DFT results

the gas-phase reaction Si(CH3)3(N(C(CH3)(NCH(CH3)2))(CH(CH3)2)) → Si(CH3)3(N(C(CH3)(NH))(CH(CH3)2)) + CH3CHCH2 was studied in rev-vdW-DF2//PBE0-D3(BJ) (remark: the same calculation in ωB97M-V missed its lab check on main-group barriers), where its transition-state enthalpy relative to reactants at 298 K, one step equals 236.4 kJ/mol.